First-principles data

Within RPBE, an ultrathin sheet of GaSe is found to have an E_vac − E_VBM of 5.72 eV.
A sheet of WMoSe4 (+3.6% uniaxial strain in its plane, at right angles to a shortest lattice vector) was studied in LAK, where its E_vac − E_VBM equals 5.41 eV.
A sheet of Mo2SSe3 was studied in GGA-PBEsol (remark: doubtful), where its E_vac − E_VBM equals 5.33 eV.
Within GGA-PBEsol, an ultrathin sheet of ordered ZnSe0.75Te0.25 (remark: doubtful) is found to have an E_vac − E_VBM of 5.29 eV.
A sheet of Ga2NCl was studied in HSE06@PBE, where its E_vac − E_VBM equals 6.35 eV.
An ultrathin sheet of HfSSe (+0.75% in-plane biaxial strain) was studied in GGA-PBE, where its E_vac − E_VBM equals 5.86 eV.
An ultrathin sheet of SnCdO2 was studied in GGA-PBE (remark: doubtful), where its E_vac − E_VBM equals 3.69 eV.
Within r²SCAN, a sheet of SnSiSSe3 (on the lattice of SnGeSSe3) (remark: doubtful) is found to have an E_vac − E_VBM of 6.06 eV.